Simulation summary

| compound | case | functional | remark | result |
|---|---|---|---|---|
| hydroxylated β-Ga₂O₃(010) at a terminal OH coverage of 5.8 nm⁻² and a bridging OH coverage of 5.8 nm⁻² | Ga atom (in CH4GaO; bonded to O and C, and to 2 O of the surface) of the adsorbed product of the step O-GaMe2* + H2O → O-GaMe(OH)* + CH4 (earlier: GaMe3 binds at O-H and loses Me as CH4), adsorbed at an areal density of 0.73/nm² | PBEsol ΔSCF on r2SCAN+rVV10 geometries | not checked against measurements; the product may have lower forms | Ga 2p3/2 core-level shift with respect to Ga bound to 3 C in gaseous Ga(CH3)3 -0.32 eV |
| bare GaAs(110) surface | surface Ga atom (bonded to 3 As, and to O of the adsorbate; 0.3 Å below the adsorbate-free surface's top heavy atom) beside intact adsorbed AlMe2(OiPr), adsorbed at an areal density of 0.74/nm² | HSE06 ΔSCF on r2SCAN+rVV10 geometries | its lab check passed, but had no case like this | gallium 2p3/2 core-electron binding energy shift (ΔCEBE) from the same level in the substrate 0.04 eV |